According to PBEsol on HSE06 geometries, interstitial H (charge +1; 3.1 Å into the amorphous SiO2 from the interface; nearest its centre are H at 0.0 Å, O at 1.0 Å and Si at 2.3 Å) in a stack of N-incorporated SiO2 on 4H-SiC(11-20) (remark: atoms' shifts narrowly missed their lab check; one small model of the interface) has an initial-state contribution to the defect-induced O 1s binding-energy shift of an atom 1.0 Å from the defect's center of 3.79 eV, an initial-state contribution to the defect-induced Si 2p binding-energy shift of an atom 2.3 Å from the defect's center of 1.61 eV, an initial-state contribution to the defect-induced O 1s binding-energy shift of an atom 2.4 Å from the defect's center of 1.03 eV, an initial-state contribution to the defect-induced Si 2p binding-energy shift of an atom 2.4 Å from the defect's center of 1.68 eV, an initial-state contribution to the defect-induced O 1s binding-energy shift of an atom 2.7 Å from the defect's center of 0.91 eV and an initial-state contribution to the defect-induced O 1s binding-energy shift of an atom 2.8 Å from the defect's center of 1.08 eV. At the PBEsol on HSE06 geometries level, interstitial O (charge +1; spin moment 1 μB; 2.7 Å into the amorphous InGaZnO4 from the interface; nearest its centre are O at 0.0 Å, O at 1.3 Å and In at 2.4 Å) in a stack of non-crystalline SiO2 layer over a non-crystalline InGaZnO4 underlayer (remark: atoms' shifts narrowly missed their lab check; one small model of the interface; includes a wider rearrangement of the stack) shows an initial-state contribution to the defect-induced O 1s binding-energy shift of an atom 3.0 Å from the defect's center of 0.26 eV, an initial-state contribution to the defect-induced Zn 2p binding-energy shift of an atom 3.0 Å from the defect's center of 0.73 eV, an initial-state contribution to the defect-induced O 1s binding-energy shift of an atom 3.1 Å from the defect's center of 0.26 eV, an initial-state contribution to the defect-induced Ga 2p binding-energy shift of an atom 3.1 Å from the defect's center of 0.00 eV, an initial-state contribution to the defect-induced O 1s binding-energy shift of an atom 3.2 Å from the defect's center of -0.06 eV and an initial-state contribution to the defect-induced In 3d binding-energy shift of an atom 3.2 Å from the defect's center of 0.38 eV.